Calculated properties

Within r2SCAN molecular dynamics, the recoil ejection of In from the surface of bare InP(110) surface (kick along the outward normal to the In atom, which has 3 In-P bonds to the surface and lies 0.64 Å below the highest atom, 1.47 nm² cell at 0 K) (remark: not checked against measurements) is found to have an estimated kinetic energy remaining in the outward motion of In once free of the surface, given a recoil of 6.812 eV of 0.18 eV, an estimated kinetic energy remaining in the outward motion of In once free of the surface, given a recoil of 7.267 eV of 0.59 eV and an estimated kinetic energy remaining in the outward motion of In once free of the surface, given a recoil of 8.609 eV of 1.85 eV.